Relaxed structures from a DFT study of C on Si's site near the interface of SiO2 on the polar faces of 4H-SiC

They can include metastable forms and reference structures, such as a clean host or a free molecule. Learned potentials proposed many of the starting structures, and made any amorphous part.

A periodic cell (C92H8O63Si119, charge -1, net moment 1 μB), relaxed in r2SCAN:
282
Lattice="11.0972 0 0 -0.4268 11.089 0 -0.8096 0.6209 25.9901" pbc="T T T"
C 0.5 5.333 0.329
C 4.202 4.654 0.508
C 4.934 1.659 0.647
C 3.28 7.74 0.618
C 1.873 2.473 0.702
C 9.893 2.994 0.694
C 6.199 6.883 0.716
C 8.304 9.053 0.727
C 10.866 0.144 0.762
C 7.927 0.955 0.809
C 7.059 3.873 0.772
C 9.166 6.06 0.831
C 0.217 8.329 0.798
C 5.344 9.854 0.821
C 2.327 10.626 0.756
Si 2.983 5.953 1.062
Si 3.636 2.949 1.209
Si 0.447 3.593 1.181
Si 6.607 2.169 1.349
Si 5.824 5.13 1.292
Si 7.884 7.339 1.344
Si 1.933 8.867 1.321
Si 7.052 10.312 1.349
Si 1.457 0.73 1.359
Si 8.74 4.296 1.368
Si -0.269 6.652 1.442
Si 4.948 8.136 1.351
Si 10.011 9.54 1.374
Si 4.052 11.076 1.361
Si 9.604 1.364 1.467
C 2.762 5.877 3.036
C 3.625 2.925 3.141
C 0.599 3.664 3.139
C 1.476 0.711 3.244
C 6.597 2.163 3.245
C 5.752 5.128 3.196
C 7.894 7.333 3.239
C 4.904 8.095 3.231
C 1.922 8.839 3.216
C 7.045 10.31 3.247
C 4.044 11.06 3.245
C 9.605 1.407 3.322
C 8.736 4.364 3.26
C -0.218 6.602 3.288
C 10.016 9.547 3.261
Si 2.325 4.155 3.735
Si 3.191 1.208 3.839
Si 5.317 3.406 3.83
Si 4.464 6.357 3.796
Si 1.509 7.098 3.806
Si 6.18 0.444 3.87
Si 0.209 1.944 3.868
Si 8.305 2.647 3.883
Si 10.444 4.865 3.856
Si 7.457 5.607 3.852
Si 9.592 7.831 3.887
Si 6.612 8.577 3.861
Si 3.622 9.33 3.858
Si 0.631 10.061 3.863
Si 8.742 10.775 3.903
C 3.19 1.193 5.75
C 5.315 3.397 5.738
C 2.338 4.148 5.684
C 10.448 4.867 5.75
C 7.45 5.612 5.75
C 4.456 6.356 5.713
C 1.503 7.093 5.721
C 6.175 0.432 5.764
C 0.207 1.929 5.765
C 8.3 2.646 5.771
C 9.591 7.829 5.775
C 6.599 8.574 5.757
C 3.616 9.322 5.758
C 0.631 10.053 5.766
C 8.735 10.774 5.787
Si 1.485 0.695 6.384
Si 9.588 1.417 6.375
Si 6.589 2.154 6.375
Si 3.61 2.917 6.362
Si 0.644 3.651 6.357
Si 8.735 4.375 6.363
Si 5.734 5.126 6.351
Si 2.763 5.858 6.355
Si -0.208 6.595 6.353
Si 7.874 7.34 6.369
Si 4.888 8.079 6.367
Si 1.914 8.816 6.375
Si 10.02 9.551 6.396
Si 7.023 10.293 6.398
Si 4.04 11.045 6.386
C 0.648 3.643 8.248
C 8.736 4.371 8.248
C 5.728 5.125 8.242
C -0.207 6.594 8.24
C 7.868 7.344 8.247
C 1.48 0.687 8.284
C 9.583 1.407 8.256
C 6.583 2.142 8.263
C 3.612 2.902 8.275
C 2.761 5.853 8.267
C 4.887 8.075 8.268
C 1.909 8.809 8.274
C 10.016 9.549 8.286
C 7.018 10.293 8.294
C 4.035 11.035 8.288
Si 10.044 3.12 8.848
Si 6.996 3.872 8.837
Si 9.168 6.125 8.828
Si 7.878 0.932 8.915
Si 4.882 1.667 8.935
Si 1.911 2.415 8.918
Si 4.034 4.621 8.912
Si 1.056 5.358 8.903
Si 6.166 6.843 8.89
Si 3.189 7.576 8.911
Si 0.201 8.312 8.899
Si 8.3 9.059 8.907
Si 5.309 9.797 8.923
Si 2.33 10.536 8.911
Si -0.661 11.28 8.907
C 10.051 3.102 10.715
C 6.984 3.858 10.692
C 9.163 6.125 10.681
C 7.878 0.931 10.832
C 1.906 2.416 10.833
C 4.036 4.615 10.828
C 1.052 5.348 10.82
C 6.164 6.837 10.792
C 3.191 7.573 10.824
C 0.193 8.302 10.794
C 8.294 9.053 10.805
C 5.307 9.792 10.834
C 2.324 10.531 10.806
C -0.668 11.282 10.805
C 4.877 1.659 10.872
Si 8.732 4.361 11.111
Si 1.471 0.682 11.419
Si 5.769 5.099 11.396
Si -0.257 6.566 11.401
Si 7.881 7.305 11.395
Si 1.895 8.805 11.423
Si 10.012 9.549 11.403
Si 9.586 1.432 11.461
Si 6.604 2.171 11.456
Si 3.598 2.905 11.508
Si 0.603 3.627 11.461
Si 2.762 5.849 11.46
Si 4.898 8.066 11.471
Si 7.019 10.286 11.45
Si 4.017 11.005 11.487
C 8.735 4.339 12.837
C 1.471 0.677 13.281
C 5.81 5.08 13.28
C -0.288 6.534 13.305
C 7.897 7.271 13.293
C 1.874 8.797 13.301
C 10.011 9.559 13.275
C 7.015 10.28 13.344
C 9.579 1.451 13.448
C 6.615 2.178 13.392
C 0.56 3.623 13.42
C 2.778 5.858 13.37
C 4.913 8.055 13.42
C 4.011 10.982 13.415
C 3.576 2.917 13.481
Si 7.631 5.439 13.811
Si 8.351 2.879 13.896
Si 10.191 4.793 13.864
Si 4.549 6.297 13.938
Si 1.416 7.073 13.906
Si 9.592 7.814 13.856
Si 0.611 10.042 13.896
Si 6.161 0.429 13.977
Si 3.152 1.142 13.993
Si 0.221 1.87 14.013
Si 5.343 3.412 13.976
Si 6.658 8.525 13.978
Si 3.549 9.214 14.049
Si 8.724 10.773 13.952
Si 2.24 4.194 14.055
C 8.714 4.407 15.164
H 1.252 7.149 15.352
O 9.538 7.936 15.487
O 0.652 10.195 15.545
O 6.04 0.441 15.592
O 2.932 1.004 15.628
O 5.51 3.619 15.608
O 4.784 6.155 15.568
O 6.987 8.551 15.612
O 8.73 10.503 15.585
O 0.418 1.645 15.676
O 1.973 4.47 15.671
O 3.308 8.936 15.667
Si 8.486 8.989 16.155
Si 1.503 0.517 16.26
H 8.693 4.446 16.251
Si 5.176 4.904 16.539
H 10.364 1.749 17.105
Si 2.382 5.112 17.114
O 2.428 6.728 17.096
Si 3.06 8.225 17.125
Si 6.196 0.728 17.162
O 7.415 1.767 17.347
O 3.864 4.546 17.412
O 6.26 5.271 17.671
O 8.763 8.902 17.72
O 4.848 1.415 17.764
O 4.525 8.152 17.787
O 6.071 10.37 17.844
O 1.153 11.434 17.865
O 9.982 1.478 17.951
O 2.063 9.063 18.088
O 1.483 4.568 18.34
Si 8.579 2.09 18.428
O 8.697 3.707 18.595
Si 5.573 9.037 18.628
O 8.938 6.409 18.718
Si 8.383 7.919 18.95
O 6.768 8.025 19.027
Si 1.44 10.262 18.991
Si 4.527 2.193 19.16
O 2.969 2.6 19.297
Si 5.867 5.014 19.27
O 5.479 3.454 19.397
Si 8.684 5.023 19.549
Si 1.843 3.692 19.679
H 4.801 5.897 19.732
O 8.144 1.317 19.781
O 0.084 9.889 19.787
O 4.849 9.539 19.964
O 0.488 2.976 20.188
O 7.198 5.214 20.16
O 2.499 10.64 20.174
O 4.944 1.145 20.307
O 9.025 8.493 20.297
O 9.773 4.815 20.714
Si 4.051 10.738 20.675
O 2.367 4.648 20.905
Si 10.062 9.556 20.926
Si 8.648 1.061 21.298
Si -0.549 3.526 21.338
O 9.224 10.869 21.359
O 9.52 2.36 21.694
O 0.875 6.564 21.911
O 7.32 0.845 22.208
O -0.394 8.84 22.234
O 4.501 10.612 22.216
Si 1.59 5.148 22.256
O 0.406 4.057 22.55
Si 0.261 7.58 23.008
Si 5.601 11.455 23.082
O 2.533 5.402 23.543
O 5.172 1.478 23.843
O 1.482 8.053 23.923
O 7.939 4.127 23.953
O -0.769 6.782 23.974
O 4.276 3.725 24.237
O 9.687 2.047 24.303
O 5.062 6.087 24.262
O 4.146 8.404 24.298
O 6.146 10.545 24.28
O 0.016 11.302 24.334
O 2.595 1.726 24.38
O 6.843 8.196 24.352
O 2.503 10.294 24.368
O 8.743 10.391 24.352
Si 3.75 5.179 24.604
Si 4.104 2.235 24.752
Si 5.424 7.551 24.836
Si 2.643 8.736 24.769
Si 10.054 0.599 24.881
Si 8.505 3.067 24.901
Si 7.367 9.68 24.86
Si 1.512 11.432 24.906
C 9.901 6.193 25.108
O 7.404 1.833 25.399
O 8.631 6.61 25.384
H 1.034 3.037 25.595
H 6.344 4.484 25.662
H -0.633 8.898 25.693
H 4.554 10.494 25.72
O 1.033 6.119 25.971

A periodic cell (C92H8O63Si119, charge -1, net moment 1 μB), relaxed in r2SCAN:
282
Lattice="11.0972 0 0 -0.4268 11.089 0 -0.8096 0.6209 25.9901" pbc="T T T"
C 4.034 4.641 0.502
C 3.157 7.653 0.618
C 4.908 1.635 0.668
C 1.854 2.401 0.748
C 9.946 3.053 0.742
C 0.956 5.34 0.671
C 6.127 6.867 0.746
C 10.825 0.142 0.782
C 7.917 0.991 0.806
C 6.986 3.873 0.784
C 0.174 8.363 0.839
C 8.257 9.044 0.752
C 5.287 9.822 0.82
C 2.297 10.591 0.773
C 9.057 6.07 1.059
Si 3.596 2.905 1.231
Si 2.738 5.876 1.164
Si 0.532 3.592 1.307
Si 5.717 5.123 1.304
Si 10.781 6.617 1.288
Si 7.011 10.317 1.341
Si 1.426 0.686 1.385
Si 6.572 2.166 1.369
Si 8.696 4.311 1.353
Si 7.808 7.34 1.397
Si 4.857 8.094 1.357
Si 1.88 8.852 1.357
Si 9.963 9.542 1.408
Si 4.013 11.053 1.379
Si 9.599 1.393 1.486
C 2.732 5.86 3.119
C 3.593 2.909 3.165
C 0.588 3.636 3.217
C 5.702 5.118 3.209
C -0.242 6.589 3.229
C 4.852 8.084 3.242
C 1.89 8.824 3.245
C 7.004 10.313 3.246
C 1.444 0.688 3.269
C 9.577 1.402 3.34
C 6.565 2.157 3.261
C 8.701 4.35 3.27
C 7.833 7.347 3.286
C 9.975 9.543 3.286
C 4.01 11.046 3.262
Si 5.284 3.395 3.849
Si 2.307 4.14 3.797
Si 4.425 6.35 3.828
Si 1.459 7.083 3.826
Si 6.145 0.44 3.882
Si 3.159 1.192 3.86
Si 0.18 1.922 3.905
Si 8.275 2.641 3.898
Si 10.414 4.869 3.853
Si 7.419 5.6 3.857
Si 9.565 7.809 3.878
Si 6.561 8.584 3.878
Si 3.583 9.318 3.881
Si 0.596 10.043 3.885
Si 8.703 10.769 3.915
C 2.317 4.136 5.725
C 4.43 6.352 5.739
C 1.469 7.083 5.741
C 6.145 0.427 5.777
C 3.162 1.184 5.769
C 0.179 1.914 5.792
C 8.272 2.638 5.786
C 5.287 3.39 5.756
C 10.42 4.862 5.756
C 7.418 5.602 5.758
C 9.566 7.815 5.774
C 6.562 8.575 5.772
C 3.585 9.314 5.778
C 0.601 10.043 5.784
C 8.702 10.766 5.8
Si 1.457 0.683 6.403
Si 9.558 1.407 6.391
Si 6.563 2.148 6.387
Si 3.587 2.905 6.385
Si 0.614 3.644 6.372
Si 8.708 4.37 6.369
Si 5.707 5.12 6.366
Si 2.736 5.854 6.375
Si -0.238 6.586 6.365
Si 7.845 7.334 6.368
Si 4.859 8.075 6.386
Si 1.883 8.805 6.39
Si 9.989 9.539 6.402
Si 6.993 10.289 6.412
Si 4.013 11.037 6.4
C 1.458 0.68 8.3
C 9.559 1.401 8.27
C 6.561 2.137 8.275
C 3.591 2.896 8.292
C 0.623 3.638 8.261
C 8.714 4.366 8.257
C 5.707 5.12 8.255
C 2.738 5.85 8.284
C -0.232 6.589 8.252
C 7.845 7.339 8.251
C 4.864 8.071 8.283
C 1.885 8.804 8.288
C 9.992 9.543 8.293
C 6.995 10.289 8.306
C 4.013 11.03 8.301
Si 6.975 3.868 8.846
Si 9.145 6.121 8.835
Si 7.856 0.928 8.926
Si 4.862 1.662 8.946
Si 1.888 2.411 8.928
Si 10.021 3.116 8.857
Si 4.013 4.618 8.922
Si 1.033 5.354 8.914
Si 6.146 6.839 8.898
Si 3.167 7.572 8.924
Si 0.178 8.307 8.908
Si 8.278 9.053 8.912
Si 5.288 9.792 8.933
Si 2.309 10.531 8.922
Si -0.684 11.274 8.915
C 10.034 3.101 10.724
C 6.968 3.855 10.701
C 9.146 6.124 10.688
C 7.861 0.928 10.84
C 1.889 2.415 10.84
C 4.02 4.616 10.835
C 1.034 5.348 10.83
C 6.149 6.835 10.799
C 3.174 7.573 10.834
C 0.176 8.3 10.803
C 8.28 9.049 10.811
C 5.292 9.79 10.84
C 2.308 10.529 10.815
C -0.686 11.279 10.812
C 4.862 1.657 10.879
Si 8.716 4.36 11.117
Si 1.454 0.681 11.42
Si 5.754 5.098 11.401
Si -0.274 6.566 11.409
Si 7.865 7.303 11.401
Si 1.879 8.804 11.43
Si 9.996 9.547 11.41
Si 9.57 1.43 11.466
Si 6.589 2.17 11.462
Si 3.583 2.907 11.508
Si 0.586 3.627 11.466
Si 2.746 5.849 11.465
Si 4.884 8.065 11.474
Si 7.005 10.283 11.452
Si 4.004 11.004 11.489
C 8.723 4.34 12.843
C 1.461 0.68 13.28
C 5.799 5.082 13.284
C -0.3 6.535 13.314
C 7.886 7.272 13.3
C 1.863 8.799 13.308
C 10.001 9.56 13.283
C 7.008 10.278 13.341
C 6.604 2.177 13.398
C 0.549 3.628 13.424
C 2.767 5.862 13.375
C 4.904 8.056 13.42
C 4.005 10.983 13.414
C 9.569 1.453 13.452
C 3.567 2.923 13.474
Si 7.62 5.44 13.817
Si 8.34 2.881 13.901
Si 10.18 4.795 13.87
Si 4.539 6.3 13.938
Si 1.405 7.075 13.912
Si 9.581 7.816 13.863
Si 0.603 10.047 13.9
Si 6.158 0.425 13.972
Si 3.149 1.15 13.974
Si 0.211 1.876 14.009
Si 5.332 3.413 13.976
Si 6.647 8.526 13.978
Si 3.542 9.218 14.045
Si 8.714 10.776 13.952
Si 2.232 4.196 14.053
C 8.703 4.409 15.169
H 1.243 7.151 15.358
O 9.525 7.942 15.496
O 0.659 10.213 15.547
O 6.069 0.407 15.588
O 2.947 1.03 15.606
O 5.498 3.622 15.609
O 4.782 6.164 15.568
O 6.973 8.556 15.613
O 8.718 10.511 15.587
O 0.419 1.662 15.672
O 1.981 4.476 15.67
O 3.318 8.94 15.665
Si 1.522 0.546 16.235
Si 8.47 8.997 16.152
H 8.682 4.447 16.256
Si 5.178 4.913 16.535
H 10.389 1.728 17.117
Si 2.387 5.125 17.107
O 2.424 6.742 17.103
Si 3.075 8.232 17.12
Si 6.234 0.704 17.152
O 7.453 1.743 17.339
O 3.87 4.57 17.418
O 4.887 1.399 17.732
O 6.27 5.274 17.664
O 8.738 8.923 17.719
O 4.542 8.145 17.784
O 1.221 11.494 17.831
O 6.094 10.359 17.864
O 10.011 1.476 17.971
O 2.095 9.097 18.075
O 1.491 4.561 18.326
Si 8.605 2.099 18.42
O 8.718 3.722 18.543
Si 5.574 9.032 18.643
O 8.935 6.435 18.705
Si 1.471 10.316 18.943
Si 8.382 7.941 18.952
Si 4.548 2.175 19.118
O 6.77 8.032 19.07
O 2.975 2.529 19.188
Si 5.878 5.007 19.26
O 5.47 3.451 19.378
Si 8.699 5.031 19.506
Si 1.888 3.634 19.616
O 0.042 10.004 19.619
H 4.829 5.901 19.738
O 8.162 1.379 19.801
O 4.824 9.533 19.966
O 7.22 5.186 20.142
O 0.522 2.957 20.153
O 2.484 10.65 20.183
O 4.954 1.141 20.28
O 9.058 8.536 20.279
O 9.816 4.835 20.644
Si 4.046 10.746 20.674
O 2.529 4.521 20.837
Si -0.997 9.649 20.807
Si 8.676 1.116 21.314
Si -0.498 3.563 21.287
O 9.256 10.917 21.343
O 1.281 6.654 21.585
O 9.566 2.413 21.705
O -0.141 8.942 21.998
Si 1.747 5.165 22.111
O 7.35 0.88 22.233
O 4.513 10.643 22.214
O 0.49 4.17 22.43
Si 0.495 7.613 22.615
Si 5.621 11.466 23.094
O -0.645 6.572 23.222
O 2.574 5.433 23.47
O 5.191 1.48 23.875
O 1.411 7.941 23.891
O 8.135 4.321 24.073
O 9.677 2.06 24.32
O 4.204 3.697 24.26
O 5.043 6.041 24.324
O 4.08 8.34 24.318
O 6.143 10.514 24.271
O 2.6 1.649 24.387
O 6.819 8.145 24.41
O 2.399 10.2 24.359
O 8.712 10.39 24.375
O -0.024 11.302 24.351
C -0.802 6.558 24.527
Si 3.699 5.16 24.615
Si 4.085 2.201 24.777
Si 2.561 8.651 24.773
Si 10.018 0.602 24.905
Si 5.381 7.521 24.877
Si 7.35 9.645 24.887
Si 1.474 11.382 24.924
Si 8.57 3.141 24.955
O 9.481 7.271 25.069
O 0.081 5.801 25.172
O 7.399 1.937 25.401
H 0.978 3.003 25.642
H 6.259 4.474 25.677
H -0.643 9.05 25.738
H 4.485 10.465 25.718

A periodic cell (C92H8O63Si119), relaxed in r2SCAN:
282
Lattice="11.0972 0 0 -0.4268 11.089 0 -0.8096 0.6209 25.9901" pbc="T T T"
O 1.832 5.477 0.016
C 0.487 5.36 0.307
C 4.201 4.657 0.505
C 4.929 1.663 0.641
C 3.271 7.741 0.621
C 1.868 2.488 0.698
C 9.905 2.99 0.714
C 6.186 6.887 0.709
C 8.301 9.056 0.722
C 2.323 10.629 0.749
C 10.864 0.143 0.756
C 7.925 0.975 0.786
C 7.053 3.877 0.766
C 9.161 6.064 0.826
C 0.214 8.326 0.812
C 5.337 9.859 0.81
Si 2.997 5.953 1.08
Si 3.636 2.952 1.212
Si 0.442 3.582 1.207
Si 6.6 2.172 1.349
Si 5.82 5.134 1.295
Si 7.859 7.353 1.339
Si 1.935 8.877 1.335
Si 7.046 10.325 1.334
Si 1.454 0.733 1.359
Si 8.733 4.285 1.36
Si 4.941 8.145 1.352
Si 10.004 9.55 1.384
Si 4.048 11.081 1.36
Si 9.601 1.357 1.473
Si -0.29 6.669 1.465
C 2.762 5.882 3.036
C 3.624 2.929 3.137
C 0.601 3.674 3.136
C 1.475 0.716 3.239
C 6.595 2.169 3.239
C 8.737 4.373 3.245
C 5.751 5.133 3.192
C 7.897 7.335 3.227
C 4.904 8.101 3.227
C 1.923 8.846 3.219
C 7.044 10.319 3.233
C 4.043 11.065 3.24
C 9.603 1.409 3.319
C -0.209 6.6 3.282
C 10.015 9.552 3.261
Si 2.331 4.159 3.743
Si 3.191 1.212 3.843
Si 5.316 3.409 3.833
Si 4.469 6.364 3.802
Si 1.519 7.108 3.817
Si 6.178 0.449 3.87
Si 0.207 1.944 3.87
Si 8.302 2.651 3.881
Si 10.44 4.864 3.863
Si 7.455 5.61 3.852
Si 9.589 7.84 3.891
Si 6.612 8.586 3.858
Si 3.624 9.337 3.864
Si 0.631 10.068 3.869
Si 8.738 10.779 3.908
C 3.19 1.196 5.747
C 5.315 3.4 5.735
C 2.338 4.151 5.682
C 10.448 4.869 5.746
C 7.45 5.614 5.743
C 4.456 6.359 5.71
C 1.503 7.095 5.719
C 6.601 8.577 5.748
C 6.175 0.434 5.76
C 0.207 1.932 5.76
C 8.3 2.65 5.764
C 9.594 7.828 5.768
C 3.617 9.324 5.757
C 0.631 10.056 5.764
C 8.734 10.775 5.785
Si 1.485 0.698 6.388
Si 9.587 1.42 6.377
Si 6.589 2.156 6.376
Si 3.611 2.918 6.366
Si 0.645 3.653 6.361
Si 8.734 4.377 6.366
Si 5.734 5.128 6.353
Si 2.765 5.86 6.36
Si -0.206 6.595 6.358
Si 7.874 7.341 6.37
Si 4.89 8.082 6.369
Si 1.915 8.819 6.38
Si 10.021 9.554 6.399
Si 7.023 10.295 6.401
Si 4.041 11.047 6.39
C 0.648 3.643 8.246
C 8.737 4.372 8.245
C 5.729 5.127 8.239
C -0.207 6.595 8.237
C 7.868 7.345 8.242
C 1.479 0.688 8.282
C 9.583 1.408 8.252
C 6.584 2.143 8.259
C 3.612 2.903 8.273
C 2.761 5.854 8.265
C 4.889 8.076 8.264
C 1.909 8.81 8.272
C 10.016 9.549 8.282
C 7.017 10.294 8.291
C 4.035 11.036 8.286
Si 10.044 3.121 8.85
Si 6.996 3.873 8.838
Si 9.168 6.125 8.829
Si 7.878 0.933 8.917
Si 4.882 1.668 8.937
Si 1.911 2.416 8.921
Si 4.035 4.621 8.914
Si 1.057 5.358 8.906
Si 6.167 6.844 8.892
Si 3.19 7.577 8.913
Si 0.201 8.313 8.9
Si 8.3 9.059 8.908
Si 5.309 9.798 8.925
Si 2.331 10.537 8.913
Si -0.661 11.281 8.909
C 10.051 3.102 10.713
C 6.984 3.857 10.69
C 9.163 6.125 10.678
C 7.878 0.93 10.83
C 1.906 2.415 10.832
C 4.036 4.614 10.826
C 1.052 5.348 10.819
C 6.165 6.836 10.79
C 3.191 7.573 10.822
C 0.193 8.301 10.792
C 8.295 9.052 10.802
C 5.307 9.791 10.832
C 2.324 10.531 10.804
C -0.668 11.281 10.803
C 4.878 1.658 10.87
Si 8.732 4.36 11.111
Si 1.47 0.681 11.42
Si 5.769 5.098 11.398
Si -0.257 6.565 11.402
Si 7.881 7.304 11.395
Si 1.895 8.804 11.424
Si 10.012 9.549 11.403
Si 9.586 1.431 11.462
Si 6.604 2.171 11.457
Si 3.598 2.904 11.509
Si 0.602 3.626 11.463
Si 2.763 5.848 11.461
Si 4.899 8.065 11.473
Si 7.019 10.286 11.451
Si 4.016 11.005 11.488
C 8.735 4.338 12.836
C 1.471 0.675 13.281
C 5.81 5.079 13.28
C -0.288 6.532 13.303
C 7.896 7.27 13.291
C 1.874 8.795 13.299
C 10.01 9.557 13.273
C 7.016 10.279 13.342
C 9.579 1.449 13.446
C 6.615 2.176 13.39
C 0.559 3.621 13.42
C 2.778 5.856 13.37
C 4.913 8.053 13.42
C 4.01 10.98 13.415
C 3.576 2.915 13.48
Si 7.632 5.437 13.811
Si 8.351 2.878 13.896
Si 10.191 4.791 13.864
Si 4.549 6.294 13.939
Si 1.415 7.071 13.905
Si 9.593 7.812 13.855
Si 0.61 10.04 13.896
Si 6.162 0.427 13.975
Si 3.151 1.14 13.995
Si 0.22 1.868 14.014
Si 5.343 3.409 13.975
Si 6.658 8.523 13.978
Si 3.548 9.212 14.049
Si 8.724 10.772 13.951
Si 2.24 4.191 14.055
C 8.714 4.406 15.163
H 1.25 7.146 15.351
O 9.539 7.934 15.486
O 0.651 10.189 15.544
O 6.042 0.438 15.59
O 2.93 1 15.63
O 5.51 3.614 15.607
O 4.785 6.15 15.569
O 6.987 8.549 15.611
O 8.731 10.502 15.585
O 0.416 1.64 15.678
O 1.975 4.462 15.671
O 3.305 8.931 15.667
Si 8.487 8.987 16.152
Si 1.501 0.511 16.261
H 8.693 4.445 16.25
Si 5.177 4.899 16.539
H 10.368 1.733 17.105
Si 2.383 5.105 17.112
O 2.424 6.72 17.096
Si 3.055 8.217 17.122
Si 6.199 0.719 17.159
O 7.418 1.759 17.348
O 3.866 4.542 17.415
O 6.263 5.261 17.672
O 8.765 8.897 17.718
O 4.854 1.405 17.768
O 4.519 8.146 17.788
O 6.074 10.361 17.841
O 1.145 11.422 17.868
O 9.988 1.468 17.954
O 2.056 9.05 18.091
O 1.486 4.56 18.342
Si 8.584 2.08 18.424
O 8.705 3.695 18.603
Si 5.573 9.028 18.621
O 8.943 6.401 18.719
Si 8.378 7.909 18.939
O 6.765 8.011 19.018
Si 1.44 10.251 18.991
Si 4.532 2.184 19.16
O 2.969 2.58 19.295
Si 5.867 5.008 19.269
O 5.474 3.449 19.407
Si 8.685 5.015 19.547
Si 1.848 3.675 19.669
H 4.805 5.895 19.734
O 8.151 1.305 19.78
O 0.093 9.872 19.811
O 4.859 9.531 19.965
O 0.491 2.967 20.192
O 7.201 5.205 20.162
O 2.501 10.627 20.175
O 4.946 1.139 20.313
O 9.011 8.487 20.294
O 9.773 4.813 20.721
Si 4.054 10.728 20.667
O 2.38 4.626 20.905
Si 10.045 9.548 20.917
Si 8.649 1.056 21.294
Si -0.549 3.519 21.332
O 9.223 10.861 21.376
O 9.518 2.356 21.702
O 0.889 6.547 21.903
O 7.322 0.849 22.215
Si 1.605 5.119 22.248
O -0.441 8.804 22.249
O 4.5 10.6 22.215
O 0.407 4.051 22.552
Si 0.279 7.569 22.969
Si 5.595 11.454 23.069
O 2.528 5.407 23.548
O 5.165 1.478 23.834
O 8.138 4.276 24.038
O -0.739 6.646 23.961
O 1.411 8.04 23.978
O 4.274 3.725 24.234
O 9.685 2.042 24.304
O 5.07 6.079 24.262
O 4.111 8.375 24.283
O 6.138 10.556 24.285
O 0.01 11.291 24.328
O 2.59 1.722 24.377
O 6.832 8.197 24.357
O 2.481 10.277 24.353
O 8.74 10.382 24.353
Si 3.752 5.178 24.6
Si 4.099 2.232 24.746
Si 5.406 7.552 24.828
Si 2.621 8.728 24.775
Si 8.547 3.09 24.92
Si 7.354 9.689 24.857
Si 1.506 11.428 24.898
Si 9.625 11.68 24.876
C 9.938 6.372 25.143
O 7.385 1.903 25.378
O 8.697 6.692 25.362
H 1.027 3.048 25.591
H 6.322 4.489 25.658
H -0.629 8.922 25.706
H 4.539 10.498 25.709
